DFT results

According to PBEsol+D3(BJ), Li4Mg4AsP3 (P-43m, #215) (remark: doubtful: it includes the strain energy of another functional's geometry) has an enthalpy of mixing ΔH_mix from the F-43m end members LiMgP and LiMgAs of 2.435 meV atom⁻¹.